Relaxed structures from a DFT study of the reaction P2(g) → P2* (adsorption of a growth species) on clean GaP(110)

They can include metastable forms, forms that only their symmetry keeps from distorting, and reference structures, such as a clean host or a free molecule. Many lattices were held, and may come from another functional. Learned potentials proposed many of the starting structures, and made any amorphous part.

A slab (30 Ga, 12 H and 32 P atoms), relaxed in r2SCAN+rVV10 with the first 24 atoms held:
74
Lattice="11.5332 0 0 0 10.8736 0 0 0 25" pbc="T T F"
H 1.922 3.625 6
H 5.767 3.625 6
H 9.611 3.625 6
H 1.922 9.062 6
H 5.767 9.062 6
H 9.611 9.062 6
H 0 0.534 6.114
H 3.844 0.534 6.114
H 7.689 0.534 6.114
H 0 5.97 6.114
H 3.844 5.97 6.114
H 7.689 5.97 6.114
P 0 1.359 7.282
P 3.844 1.359 7.282
P 7.689 1.359 7.282
Ga 1.922 2.718 7.282
Ga 5.767 2.718 7.282
Ga 9.611 2.718 7.282
P 0 6.796 7.282
P 3.844 6.796 7.282
P 7.689 6.796 7.282
Ga 1.922 8.155 7.282
Ga 5.767 8.155 7.282
Ga 9.611 8.155 7.282
P 1.921 4.01 9.22
P 5.765 4.006 9.217
P 9.612 4.009 9.224
Ga 0 5.371 9.179
Ga 3.845 5.366 9.175
Ga 7.686 5.363 9.161
P 1.92 9.449 9.218
P 5.766 9.455 9.213
P 9.613 9.452 9.214
Ga 0 10.812 9.177
Ga 3.84 10.811 9.181
Ga 7.691 10.811 9.18
P 0.003 1.269 11.128
P 3.837 1.272 11.128
P 7.686 1.271 11.124
Ga 1.922 2.646 11.121
Ga 5.757 2.633 11.115
Ga 9.614 2.633 11.122
P 0.008 6.712 11.131
P 3.841 6.714 11.119
P 7.693 6.729 11.089
Ga 1.928 8.094 11.124
Ga 5.757 8.083 11.103
Ga 9.624 8.078 11.104
P 5.751 3.983 13.02
Ga 7.664 5.291 12.961
P 5.758 9.484 13.019
P 9.605 9.464 13.024
P 1.924 4.018 13.058
P 9.615 3.995 13.067
Ga 3.858 5.367 13.086
Ga 11.529 5.368 13.104
P 1.948 9.475 13.055
Ga 0.012 10.819 13.118
Ga 7.684 10.856 13.134
Ga 3.861 0.024 13.169
Ga 5.596 7.77 14.532
Ga 9.612 2.228 14.6
Ga 1.969 2.265 14.598
Ga 1.904 7.725 14.566
Ga 9.709 7.755 14.559
Ga 5.838 2.599 14.916
P 7.644 6.671 14.921
P 0.031 1.128 15.163
P 7.692 1.113 15.165
P 3.918 1.213 15.195
P 0.006 6.546 15.194
P 3.798 6.535 15.183
P 6.472 3.81 16.884
P 7.59 5.477 16.854

A slab (30 Ga, 12 H and 32 P atoms), relaxed in r2SCAN+rVV10 with the first 24 atoms held:
74
Lattice="11.5332 0 0 0 10.8736 0 0 0 25" pbc="T T F"
H 1.922 3.625 6
H 5.767 3.625 6
H 9.611 3.625 6
H 1.922 9.062 6
H 5.767 9.062 6
H 9.611 9.062 6
H 0 0.534 6.114
H 3.844 0.534 6.114
H 7.689 0.534 6.114
H 0 5.97 6.114
H 3.844 5.97 6.114
H 7.689 5.97 6.114
P 0 1.359 7.282
P 3.844 1.359 7.282
P 7.689 1.359 7.282
Ga 1.922 2.718 7.282
Ga 5.767 2.718 7.282
Ga 9.611 2.718 7.282
P 0 6.796 7.282
P 3.844 6.796 7.282
P 7.689 6.796 7.282
Ga 1.922 8.155 7.282
Ga 5.767 8.155 7.282
Ga 9.611 8.155 7.282
P 1.924 4.009 9.224
P 5.767 4.011 9.221
P 9.61 4.006 9.217
Ga 3.847 5.372 9.182
Ga 7.691 5.37 9.177
Ga 11.531 5.364 9.163
P 5.765 9.449 9.218
P 1.926 9.453 9.214
P 9.609 9.455 9.213
Ga 0.001 10.812 9.18
Ga 3.847 10.814 9.18
Ga 7.684 10.813 9.182
P 3.847 1.273 11.13
P 7.683 1.273 11.129
P 11.529 1.268 11.128
Ga 1.921 2.634 11.123
Ga 5.767 2.648 11.125
Ga 9.604 2.633 11.115
P 0.005 6.734 11.089
P 3.853 6.715 11.134
P 7.686 6.718 11.122
Ga 1.936 8.084 11.106
Ga 5.773 8.097 11.128
Ga 9.602 8.088 11.107
P 9.598 3.985 13.019
Ga 11.508 5.3 12.963
P 1.919 9.467 13.028
P 9.603 9.483 13.027
P 1.924 4 13.066
P 5.769 4.021 13.061
Ga 3.84 5.371 13.108
Ga 7.704 5.37 13.087
P 5.791 9.477 13.058
Ga 3.857 10.827 13.124
Ga 11.528 10.858 13.146
Ga 7.705 0.024 13.171
Ga 9.444 7.773 14.55
Ga 1.92 2.239 14.605
Ga 5.815 2.269 14.601
Ga 5.749 7.726 14.569
Ga 2.023 7.758 14.563
Ga 9.684 2.602 14.917
P 11.492 6.674 14.928
P 0.004 1.119 15.175
P 3.874 1.139 15.167
P 7.765 1.216 15.195
P 3.851 6.547 15.198
P 7.641 6.535 15.186
P 10.32 3.814 16.887
P 11.439 5.481 16.864

A slab (30 Ga, 12 H and 32 P atoms), relaxed in r2SCAN+rVV10 with the first 24 atoms held:
74
Lattice="11.5332 0 0 0 10.8736 0 0 0 25" pbc="T T F"
H 1.922 3.625 6
H 5.767 3.625 6
H 9.611 3.625 6
H 1.922 9.062 6
H 5.767 9.062 6
H 9.611 9.062 6
H 0 0.534 6.114
H 3.844 0.534 6.114
H 7.689 0.534 6.114
H 0 5.97 6.114
H 3.844 5.97 6.114
H 7.689 5.97 6.114
P 0 1.359 7.282
P 3.844 1.359 7.282
P 7.689 1.359 7.282
Ga 1.922 2.718 7.282
Ga 5.767 2.718 7.282
Ga 9.611 2.718 7.282
P 0 6.796 7.282
P 3.844 6.796 7.282
P 7.689 6.796 7.282
Ga 1.922 8.155 7.282
Ga 5.767 8.155 7.282
Ga 9.611 8.155 7.282
P 1.92 4.006 9.216
P 5.769 4.013 9.213
P 9.609 3.997 9.234
Ga 3.838 5.364 9.171
Ga 7.697 5.368 9.177
Ga 11.528 5.366 9.176
P 1.922 9.463 9.208
P 5.768 9.451 9.217
P 9.611 9.451 9.218
Ga 3.847 10.811 9.176
Ga 7.691 10.813 9.183
Ga 11.528 10.815 9.176
P 3.844 1.272 11.128
P 7.691 1.268 11.149
P 11.531 1.278 11.121
Ga 1.919 2.643 11.117
Ga 5.765 2.638 11.103
P 0.014 6.727 11.105
P 3.822 6.715 11.101
P 7.69 6.715 11.119
Ga 1.919 8.106 11.104
Ga 5.753 8.054 11.092
Ga 9.617 8.075 11.109
Ga 9.619 2.65 11.166
P 1.92 4.015 13.045
P 5.761 4.08 12.984
P 5.723 9.395 13.034
P 9.639 9.435 13.048
P 1.904 9.466 13.044
Ga 7.663 10.674 13.041
P 9.651 4.052 13.054
Ga 0.014 5.413 13.086
Ga 3.818 5.401 13.084
Ga 7.728 5.394 13.108
Ga 3.837 10.808 13.108
Ga 11.528 10.869 13.123
Ga 5.635 2.355 14.482
Ga 1.901 2.265 14.581
Ga 1.915 7.716 14.565
Ga 5.751 7.663 14.572
Ga 9.62 7.689 14.576
P 7.717 1.37 14.799
Ga 9.72 2.655 14.934
P 3.84 1.132 15.173
P 11.526 1.147 15.165
P 3.822 6.546 15.164
P 0.011 6.559 15.17
P 7.691 6.56 15.178
P 7.751 1.401 17.042
P 9.064 2.952 17.21

A slab (30 Ga, 12 H and 32 P atoms), relaxed in r2SCAN+rVV10 with the first 24 atoms held:
74
Lattice="11.5332 0 0 0 10.8736 0 0 0 25" pbc="T T F"
H 1.922 3.625 6
H 5.767 3.625 6
H 9.611 3.625 6
H 1.922 9.062 6
H 5.767 9.062 6
H 9.611 9.062 6
H 0 0.534 6.114
H 3.844 0.534 6.114
H 7.689 0.534 6.114
H 0 5.97 6.114
H 3.844 5.97 6.114
H 7.689 5.97 6.114
P 0 1.359 7.282
P 3.844 1.359 7.282
P 7.689 1.359 7.282
Ga 1.922 2.718 7.282
Ga 5.767 2.718 7.282
Ga 9.611 2.718 7.282
P 0 6.796 7.282
P 3.844 6.796 7.282
P 7.689 6.796 7.282
Ga 1.922 8.155 7.282
Ga 5.767 8.155 7.282
Ga 9.611 8.155 7.282
P 1.926 4.011 9.214
P 5.765 3.997 9.234
P 9.609 4.007 9.217
Ga 3.853 5.368 9.18
Ga 7.685 5.366 9.177
Ga 11.529 5.364 9.172
P 1.924 9.452 9.217
P 5.767 9.453 9.218
P 9.61 9.462 9.209
Ga 0.002 10.812 9.18
Ga 3.846 10.815 9.184
Ga 7.686 10.817 9.18
P 0 1.274 11.132
P 7.688 1.279 11.124
Ga 1.922 2.64 11.107
Ga 9.609 2.646 11.121
P 3.848 6.713 11.123
P 7.705 6.727 11.106
P 11.516 6.716 11.101
Ga 1.913 8.057 11.095
Ga 5.774 8.077 11.11
Ga 9.612 8.104 11.106
P 3.847 1.27 11.15
Ga 5.775 2.652 11.168
P 9.61 4.016 13.049
P 1.917 4.076 12.993
P 1.883 9.401 13.034
P 5.796 9.44 13.047
P 9.592 9.466 13.044
Ga 3.821 10.684 13.047
P 5.805 4.052 13.058
Ga 3.884 5.396 13.12
Ga 7.702 5.413 13.089
Ga 11.509 5.402 13.085
Ga 11.526 10.809 13.114
Ga 7.685 10.871 13.127
Ga 1.79 2.352 14.495
Ga 9.592 2.266 14.586
Ga 1.912 7.668 14.573
Ga 5.778 7.694 14.576
Ga 9.608 7.715 14.566
P 3.873 1.37 14.815
Ga 5.875 2.656 14.936
P 7.682 1.15 15.17
P 11.528 1.128 15.183
P 11.517 6.548 15.163
P 3.85 6.567 15.186
P 7.701 6.562 15.171
P 3.936 1.399 17.058
P 5.237 2.96 17.213

A slab (30 Ga, 12 H and 32 P atoms), relaxed in r2SCAN+rVV10 with the first 24 atoms held:
74
Lattice="11.5332 0 0 0 10.8736 0 0 0 25" pbc="T T F"
H 1.922 3.625 6
H 5.767 3.625 6
H 9.611 3.625 6
H 1.922 9.062 6
H 5.767 9.062 6
H 9.611 9.062 6
H 0 0.534 6.114
H 3.844 0.534 6.114
H 7.689 0.534 6.114
H 0 5.97 6.114
H 3.844 5.97 6.114
H 7.689 5.97 6.114
P 0 1.359 7.282
P 3.844 1.359 7.282
P 7.689 1.359 7.282
Ga 1.922 2.718 7.282
Ga 5.767 2.718 7.282
Ga 9.611 2.718 7.282
P 0 6.796 7.282
P 3.844 6.796 7.282
P 7.689 6.796 7.282
Ga 1.922 8.155 7.282
Ga 5.767 8.155 7.282
Ga 9.611 8.155 7.282
P 1.923 4.007 9.216
P 5.768 4.012 9.221
P 9.609 4.01 9.225
Ga 0.002 5.364 9.163
Ga 3.844 5.369 9.177
Ga 7.688 5.372 9.18
P 5.77 9.448 9.22
P 1.925 9.455 9.213
P 9.609 9.454 9.213
Ga 0 10.813 9.18
Ga 3.851 10.813 9.183
Ga 7.688 10.814 9.181
P 0.004 1.272 11.123
P 3.853 1.278 11.127
P 7.688 1.275 11.131
Ga 1.93 2.636 11.115
Ga 9.613 2.638 11.126
Ga 5.769 2.651 11.125
P 3.849 6.714 11.123
P 7.681 6.712 11.132
P 11.53 6.734 11.089
Ga 1.935 8.087 11.106
Ga 5.761 8.095 11.129
Ga 9.596 8.083 11.104
P 1.936 3.988 13.02
Ga 0.025 5.304 12.967
P 1.936 9.486 13.02
P 9.617 9.475 13.019
P 5.768 4.02 13.064
P 9.612 3.997 13.075
Ga 3.833 5.369 13.095
Ga 7.697 5.37 13.11
P 5.746 9.481 13.057
Ga 7.677 10.833 13.128
Ga 0.011 10.857 13.132
Ga 3.831 0.028 13.166
Ga 2.093 7.778 14.546
Ga 9.62 2.233 14.618
Ga 5.723 2.274 14.612
Ga 5.787 7.728 14.566
Ga 9.515 7.769 14.554
Ga 1.853 2.593 14.908
P 0.043 6.683 14.927
P 0.002 1.102 15.17
P 7.662 1.138 15.178
P 3.773 1.215 15.194
P 3.894 6.541 15.189
P 7.688 6.556 15.192
P 0.035 5.445 16.838
P 1.158 3.78 16.867

A slab (30 Ga, 12 H and 32 P atoms), relaxed in r2SCAN+rVV10 with the first 24 atoms held:
74
Lattice="11.5332 0 0 0 10.8736 0 0 0 25" pbc="T T F"
H 1.922 3.625 6
H 5.767 3.625 6
H 9.611 3.625 6
H 1.922 9.062 6
H 5.767 9.062 6
H 9.611 9.062 6
H 0 0.534 6.114
H 3.844 0.534 6.114
H 7.689 0.534 6.114
H 0 5.97 6.114
H 3.844 5.97 6.114
H 7.689 5.97 6.114
P 0 1.359 7.282
P 3.844 1.359 7.282
P 7.689 1.359 7.282
Ga 1.922 2.718 7.282
Ga 5.767 2.718 7.282
Ga 9.611 2.718 7.282
P 0 6.796 7.282
P 3.844 6.796 7.282
P 7.689 6.796 7.282
Ga 1.922 8.155 7.282
Ga 5.767 8.155 7.282
Ga 9.611 8.155 7.282
P 1.928 4.004 9.221
P 5.765 4.008 9.223
P 9.613 4.017 9.214
Ga 0.011 5.364 9.169
Ga 3.844 5.372 9.179
Ga 7.685 5.371 9.18
P 5.76 9.448 9.22
P 9.612 9.448 9.215
P 1.924 9.453 9.218
Ga 0.001 10.811 9.18
Ga 3.843 10.817 9.189
Ga 7.686 10.802 9.158
P 0.002 1.281 11.126
P 7.694 1.313 11.075
Ga 1.924 2.651 11.134
Ga 5.742 2.657 11.139
Ga 9.632 2.663 11.12
P 0.023 6.7 11.11
P 3.829 6.704 11.131
P 7.68 6.71 11.128
Ga 9.633 8.036 11.079
Ga 1.926 8.1 11.126
Ga 5.747 8.071 11.112
P 3.841 1.275 11.152
Ga 7.796 10.675 12.848
P 9.598 4.022 13.035
P 9.698 9.391 13.005
P 5.769 9.472 13.032
P 1.9 4.014 13.071
P 5.758 4.014 13.061
Ga 3.837 5.38 13.126
Ga 7.683 5.386 13.12
Ga 11.523 5.389 13.101
P 1.934 9.483 13.059
Ga 0.007 10.857 13.123
Ga 3.846 0.003 13.185
Ga 1.793 2.28 14.627
Ga 1.924 7.721 14.568
Ga 5.784 7.723 14.562
Ga 9.618 7.695 14.582
Ga 5.584 2.418 14.768
Ga 9.605 2.488 14.806
P 7.328 0.869 14.907
P 11.421 1.097 15.209
P 0.012 6.563 15.167
P 3.855 6.595 15.164
P 7.691 6.577 15.177
P 3.704 1.155 15.27
P 7.783 2.556 16.293
P 7.711 0.45 16.931
